According to r2SCAN+rVV10, selenium(IV) oxide in Pbcm has a G of 21.1 GPa and an elastic modulus of 51.8 GPa.
According to r²SCAN, Pt2 V1 Zn1 in P4/mmm has a G of 102.9 GPa and an elastic modulus of 268 GPa.
At the r²SCAN level, Ir1 Sb1 Y1 in Pnma shows a G of 51 GPa and an elastic modulus of 136 GPa.
At the r2SCAN+U level, B1 Fe2 O12 Te4 in I212121 shows a G of 16.1 GPa and an elastic modulus of 40.5 GPa.
According to r2SCAN+rVV10, Ac1 Ce1 F6 in P21/m has a G of 32 GPa and an elastic modulus of 85 GPa.
At the GGA-PBE level, Be2 Ni1 Tm1 in Cmcm shows a G of 34 GPa and an elastic modulus of 91 GPa.
In experiments on Pt (Fm-3m), the shear modulus is 63 GPa. In experiments on Pt (fcc, Fm-3m), the Young's modulus is 170 GPa. According to r²SCAN, platinum (spin-unpolarized) has a G of 50 GPa and an elastic modulus of 142 GPa.
According to r²SCAN, MgZrCu2 in Fm-3m has a G of 52.6 GPa and an elastic modulus of 136 GPa.
According to r²SCAN, Ir1 Zn1 in P63/mmc has a G of 98 GPa and an elastic modulus of 258 GPa.
At the GGA-PBE level, Dy2 In2 Pd1 Pt3 in R3m shows a G of 23.9 GPa and an elastic modulus of 67 GPa.
At the GGA-PBE level, NaH in Fm-3m shows a G of 19 GPa and an elastic modulus of 46 GPa.
According to r2SCAN+rVV10, dithallium telluride in P-3m1 has a G of 12 GPa and an elastic modulus of 31 GPa.
At the r²SCAN level, B1 Fe1 Nb1 in P-62m shows a G of 170 GPa and an elastic modulus of 411 GPa.
According to r²SCAN, Ag1 Mo1 Na1 O4 in Imma has a G of 21.7 GPa and an elastic modulus of 59 GPa.
According to GGA-PBE, tetragonal zirconium dihydride has a G of 30 GPa and an elastic modulus of 84 GPa.
According to r²SCAN, Al2 Ge1 Ti1 in I4/mmm has a G of 82 GPa and an elastic modulus of 199 GPa.
According to r²SCAN, H2 N3 Nb4 Os1 in P-6m2 has a G of 204 GPa and an elastic modulus of 503 GPa.
At the r²SCAN level, C4 Mo4 Y1 in I4/m (spin-unpolarized) shows a G of 93 GPa and an elastic modulus of 243 GPa.
According to r²SCAN, L12 Pt3Ga has a G of 87.4 GPa and an elastic modulus of 234 GPa.
At the r²SCAN level, Be3 Cu1 Mn2 in P63/mmc shows a G of 114 GPa and an elastic modulus of 258 GPa.
According to r²SCAN, K1 Li1 Pt1 in P63/mmc has a G of 14 GPa and an elastic modulus of 36 GPa.
According to r²SCAN, cesium fluorosilicate in Fm-3m has a G of 7 GPa and an elastic modulus of 19 GPa.
At the r²SCAN level, HfAu2 in I4/mmm (no spin) shows a G of 34 GPa and an elastic modulus of 94 GPa.
According to r²SCAN, Be1 Ge1 Sr1 in P63/mmc has a G of 49 GPa and an elastic modulus of 114 GPa.